Calculations on AgCu<sub>2</sub>Bi (Pmmn, No. 59) (same cell size and shape as InCu<sub>2</sub>Bi) with WC yield a calculated band gap of 0.00 eV.

With HSE03, we obtain for Sn<sub>2</sub>Si<sub>3</sub>Se<sub>6</sub> (C2, No. 5) a density of electronic states g(E) within roughly 0.4 eV on either side of the Fermi level of 0.216 states/eV per atom.

With PET-OMat-S (machine-learned potential), we obtain for CdMgSSe (Cm, No. 8) a V/N of 26.4 Å³/atom.

With PBEsol+U, we obtain for zinc cyanamide (R-3m, No. 166) ((11-20)-plane biaxial strain: -2.4%, cell clamped out of plane) a strain energy E<sub>s</sub> of 16.20 meV atom⁻¹ and an average in-plane stress (tensile positive) of -10.55 GPa.

Calculations on Ta<sub>2</sub>PtAl<sub>3</sub> (P6<sub>3</sub>/mmc, No. 194) with DFT-PBEsol yield a density of electronic states g(E) within roughly 0.4 eV on either side of the Fermi level of 0.380 states/eV per atom, a Voigt–Reuss–Hill shear modulus of 114.8 GPa, an isotropic Young's modulus in the Voigt–Reuss–Hill (VRH) scheme of 286.7 GPa, an elastic stiffness coefficient c<sub>11</sub> of 333.2 GPa, an elastic stiffness coefficient c<sub>12</sub> of 96.48 GPa and an elastic stiffness coefficient c<sub>13</sub> of 121.6 GPa.

With DFT-r2SCAN, we obtain for Cs2SrH4 (I4/mmm) a static dielectric constant of 10.2.

With PET-MAD-S 1.6 (machine-learned potential), we obtain for WMo<sub>8</sub> (I4/mmm, No. 139) ((100) plane strained biaxially by +2.4%) a strain energy E<sub>s</sub> of 19.80 meV atom⁻¹ and an average in-plane stress (tensile positive) of 8.474 GPa.

Calculations on MgHfRuPt (F-43m, No. 216) with DFT-r2SCAN (remark: doubtful) yield a λ<sub>ep</sub> of 0.043 and an electron mean free path at 300 K of 60.42 nm.